| Formula | Space group | System | Method | Remark | Result |
|---|---|---|---|---|---|
| AcBrHI | R3m | S substitutional on Br, 1-in-7 replacement | rev-vdW-DF2 | - | net spin magnetic moment per cell 0.999 μB; maximum local spin moment 0.336 μB |
| ZnTe | F-43m | Sc substituting for Zn, 1 in 16 | HSE06 | doubtful | net spin magnetic moment per cell 1 μB |
| Gd3SbO7 | Cmcm | N substituting for O (site 1 of 4), 1 in 28 | PBEsol | doubtful | net spin magnetic moment per cell 83 μB; maximum local spin moment 6.864 μB |
| alpha-PbO2-type SnO2 | Pbcn | Li substituting for Sn, 1 in 16 | r2SCAN+rVV10 | - | net spin magnetic moment per cell 3 μB; maximum local spin moment 0.772 μB |
| F$_{2}$NiS$_{6}$ | C2/m | Pd substitutional on Ni, 1-in-4 replacement | rVV10 | not the ground state; doubtful: the moment doesn't fit the electron count, so bands are partly filled on this k-mesh | net spin magnetic moment per cell 6.793 μB; maximum local spin moment 1.546 μB |
| N$_{4}$Sc$_{2}$Zr$_{3}$ | P$\bar{3}$m1 | Ti substitutional on Sc, 1-in-8 replacement | HSE06 | doubtful | net spin magnetic moment per cell 0.960 μB |
| Br$_{5}$Cs$_{3}$Li$_{2}$ | Cm | Se substitutional on Br (3-fold site), 1-in-15 replacement | r2SCAN | - | net spin magnetic moment per cell 1 μB; maximum local spin moment 0.566 μB |
| AlCu$_{2}$Mn Heusler alloy | - | neutral Al antisite on the Cu site, supercell size: 32 atoms | PBEsol | doubtful | net spin magnetic moment per cell 27.19 μB |
| Cu2HgSiS4 | Pmn21 | Sb substituting for S (site 3 of 3), 1 in 16 | r2SCAN | - | net spin magnetic moment per cell 1 μB; maximum local spin moment 0.180 μB |
| Co$_{17}$Sb | P$\bar{6}$m2 | widely separated impurity pair | AM05 | doubtful | net spin magnetic moment per cell 51.4 μB |
| Al$_{2}$Se$_{3}$TeZn | P1 | Ag substitutional on Zn, 1-in-5 replacement | r2SCAN | - | net spin magnetic moment per cell 1 μB; maximum local spin moment 0.247 μB |
| rock-salt PbSe | Fm$\bar{3}$m | Mo substitutional on Pb, 1-in-16 replacement | TM | doubtful: the moment doesn't fit the electron count, so bands are partly filled on this k-mesh | net spin magnetic moment per cell 3 μB; maximum local spin moment 2.335 μB |